First-principles data

1. LaEuGe2O7 (C2): r²SCAN hole mass (at 14° from the normal to the bc plane) 13 m_e, hole mass (along b) 16 m_e, hole mass (at 14° from c) 17 m_e
2. Nd₂(SO₄)₃ (C2/c): r²SCAN hole mass (normal to the ab plane) 5.2 m_e, hole mass (along a) 11 m_e, hole mass (along b) 29 m_e
3. PBr3 (Pnma): r2SCAN+rVV10 hole mass (along b) 1.6 m_e, hole mass (along c) 1.8 m_e, hole mass (along a) 2.6 m_e
4. SrHCl (P4/nmm): r²SCAN hole mass (in the ab plane) 6.8 m_e, hole mass (along c) 18 m_e